Computed values

- rhombohedral Mo3PdSe8 (space group R-3): r²SCAN alloy formation enthalpy from the Pbca parent compounds PdSe2 and MoSe2 -5.829 meV per atom, Poisson's ratio (Voigt–Reuss–Hill average) 0.273, longitudinal acoustic velocity (polycrystalline average) 4.924 km/s, transverse acoustic velocity vT in polycrystalline form 2.751 km/s, Debye temperature derived from elastic moduli 334.9 K